| Crystal | Symmetry | Case | Functional | Remark | Result | experiment |
|---|---|---|---|---|---|---|
| FrRbK2OCl2 | I4mm | - | DFT (PBEsol) | - | lowest Γ-point phonon frequency excluding acoustic modes (imaginary reported as negative) 30.29 cm⁻¹ | - |
| Ni4CdSb | C2/m | - | HSE06 hybrid DFT | doubtful | lowest Γ-point phonon frequency excluding acoustic modes (imaginary reported as negative) -41.82 cm⁻¹ | - |
| Sc3Se2S2 | C2/m | - | DFT (PBEsol) | - | lowest Γ-point phonon frequency excluding acoustic modes (imaginary reported as negative) 102.5 cm⁻¹ | - |
| In3Ga3P4Sb2 | P3m1 | cell parameters taken from In3Ga3As4Sb2 | DFT (PBEsol) | - | lowest Γ-point phonon frequency excluding acoustic modes (imaginary reported as negative) 28.46 cm⁻¹ | - |
| ScTlGeI6 | P312 | - | DFT (PBEsol) | - | lowest Γ-point phonon frequency excluding acoustic modes (imaginary reported as negative) 17.23 cm⁻¹; average high-frequency dielectric constant 6.289; directionally averaged long-wavelength refractive index 2.508 | - |
| SrCaAg2Cu2Si4 | C222 | - | DFT (PBEsol) | - | lowest Γ-point phonon frequency excluding acoustic modes (imaginary reported as negative) 76.98 cm⁻¹ | - |
| LaBiAl2O6 | Imm2 | uniaxially strained by +1.5% along [100] | DFT (PBEsol) | doubtful: this method may have relaxed the cell to another structure than the given one | lowest Γ-point phonon frequency excluding acoustic modes (imaginary reported as negative) 12.70 cm⁻¹ | - |
| TeO2 | C2 | at 6 GPa | DFT (PBEsol) | - | lowest Γ-point phonon frequency excluding acoustic modes (imaginary reported as negative) 125.3 cm⁻¹; direction-averaged lattice contribution to the thermal conductivity at room temperature 3.852 W m-1 K-1; average κL at room temperature (isotopically pure) 3.873 W m-1 K-1 | TeO2 (paratellurite, P41212) at ambient pressure: thermal conductivity = 3 W/(m K) (single crystal) |
| hexagonal Mn3Sn | - | - | SevenNet-l3i5 (machine-learned potential) | - | lowest Γ-point phonon frequency excluding acoustic modes (imaginary reported as negative) 24.97 cm⁻¹ | - |
| MnFe2Si | Fm-3m | +1.5% uniaxial strain along [001] | DFT (PBEsol) | - | lowest Γ-point phonon frequency excluding acoustic modes (imaginary reported as negative) 249.1 cm⁻¹ | - |
| CsMgAgS2 | Cmme | (010) biaxial strain, ε = +3% | PET-OMAD-S+D3(BJ) (machine-learned potential) | - | lowest Γ-point phonon frequency excluding acoustic modes (imaginary reported as negative) 32.83 cm⁻¹ | - |
| MgCdGe2P4 | I-4 | - | r2SCAN meta-GGA | - | lowest Γ-point phonon frequency excluding acoustic modes (imaginary reported as negative) 82.57 cm⁻¹; direction-averaged lattice contribution to the thermal conductivity at room temperature 13.74 W m-1 K-1; basal-plane (⊥ c) lattice thermal conductivity at room temperature 13.83 W m-1 K-1; κL along the c axis at room temperature 13.56 W m-1 K-1; average κL at room temperature (isotopically pure) 14.40 W m-1 K-1 | - |
| Cs3SeO4H | P-43m | cell parameters taken from Cs3SO4H | AM05 | - | lowest Γ-point phonon frequency excluding acoustic modes (imaginary reported as negative) 21.87 cm⁻¹ | - |
| RaGa2H6 | R3m | - | PET-MAD-S 1.6 (machine-learned potential) | - | lowest Γ-point phonon frequency excluding acoustic modes (imaginary reported as negative) 54.91 cm⁻¹ | - |
| SrGa2O4 | P2_1 | - | r2SCAN meta-GGA | - | lowest Γ-point phonon frequency excluding acoustic modes (imaginary reported as negative) 65.99 cm⁻¹; average high-frequency dielectric constant 3.168; directionally averaged long-wavelength refractive index 1.780 | - |
| monoclinic Cu2SiS3 | Cc | - | HSE06 hybrid DFT | - | lowest Γ-point phonon frequency excluding acoustic modes (imaginary reported as negative) 64.83 cm⁻¹ | - |
| SrCo2As2 | I4/mmm | - | DFT (PBEsol) | - | lowest Γ-point phonon frequency excluding acoustic modes (imaginary reported as negative) 118.3 cm⁻¹ | - |
| Mg2SiGeBi4 | I-4 | - | PET-OMat-S (machine-learned potential) | - | lowest Γ-point phonon frequency excluding acoustic modes (imaginary reported as negative) 13.12 cm⁻¹ | - |
| LiAgO | F-43m | - | DFT-LDA | - | lowest Γ-point phonon frequency excluding acoustic modes (imaginary reported as negative) 95.71 cm⁻¹ | - |
| Ga4Al4P3As5 | Cm | - | DFT (PBEsol) | - | lowest Γ-point phonon frequency excluding acoustic modes (imaginary reported as negative) 58.83 cm⁻¹ | - |
| RbPBr6 | C2/m | - | PET-MAD-S 1.6 (machine-learned potential) | doubtful: it relaxed to a cell whose proportions differ from the given one's by over 8% | lowest Γ-point phonon frequency excluding acoustic modes (imaginary reported as negative) 22.66 cm⁻¹ | - |
| Rb2K2CdP2 | R-3m | - | r2SCAN meta-GGA | - | lowest Γ-point phonon frequency excluding acoustic modes (imaginary reported as negative) 44.38 cm⁻¹; direction-averaged lattice contribution to the thermal conductivity at room temperature 0.828 W m-1 K-1; basal-plane (⊥ c) lattice thermal conductivity at room temperature 0.839 W m-1 K-1; κL along the c axis at room temperature 0.805 W m-1 K-1; average κL at room temperature (isotopically pure) 0.831 W m-1 K-1 | - |
| ordered CdS0.6Te0.4 | I-4m2 | - | DFT (PBEsol) | - | lowest Γ-point phonon frequency excluding acoustic modes (imaginary reported as negative) 26.95 cm⁻¹; direction-averaged lattice contribution to the thermal conductivity at room temperature 3.296 W m-1 K-1; basal-plane (⊥ c) lattice thermal conductivity at room temperature 3.744 W m-1 K-1; average κL at room temperature (isotopically pure) 3.349 W m-1 K-1 | - |
| PdAuAgIn | I-4m2 | -1.2% biaxial strain in the (100) plane | r2SCAN meta-GGA | - | lowest Γ-point phonon frequency excluding acoustic modes (imaginary reported as negative) 89.51 cm⁻¹ | - |